Simulation summary

HF-mediated cleavage, with H$_{3}$PO$_{4}$, of the Si–N bond in the SiO_xN_y cluster Si(OSiH$_{3}$)$_{2}$(NH$_{2}$)–NHSiH$_{3}$ in aqueous solution, 3 extra explicit H2O, [preassociated etchant] = 1 M, associative mechanism; r2SCAN-D4/SMD//B3LYP-D4 (remark: this method missed its lab check; probably overstates the barrier, as another protonated group would leave first; ωB97M-V's Si-N barriers are far below those from measured etch rates); Gibbs energy barrier at 25 °C (largest rise from the reactants or any minimum reached first) 70.5 kJ/mol; log10 of the Eyring rate per bond in s⁻¹ (25 °C, 1 mol/L of preassociated etchant) 0.4
Si-N bond breaking in silicon nitride (modeled by the cluster Si(NH$_{2}$)F$_{2}$-N(SiH$_{3}$)$_{2}$) by an aqueous etchant of HF plus HCl, 3 extra explicit H2O, [preassociated etchant] = 1 M, associative mechanism; LC-ωPBE-D3(BJ)/SMD//B3LYP-D4 (remark: this method missed its lab check; a structure keeps a stray imaginary mode; probably overstates the barrier, as another protonated group would leave first; ωB97M-V's Si-N barriers are far below those from measured etch rates); Gibbs energy barrier at 25 °C (largest rise from the reactants or any minimum reached first) 36.9 kJ/mol; log10 of the Eyring rate per bond in s⁻¹ (25 °C, 1 mol/L of preassociated etchant) 6.3